With SCAN+rVV10, we obtain for Zr₂V₃Cr in R3̄m a formation energy per atom of 0.0 eV atom⁻¹.